DFT results

Task: estimate the r²SCAN with semicore states result for a Zn atom (bonded to 4 O at 1.91 to 2.03 Å) in a-InGaZnO4 (low density, 5.53 g/cc) (quenched sample no. 7, free of defects) (remark: such values missed their lab check; a learned potential made the glass; the sign means little, as η is near 1).
Answer: ⁶⁷Zn NQCC (C_Q) -22.6 MHz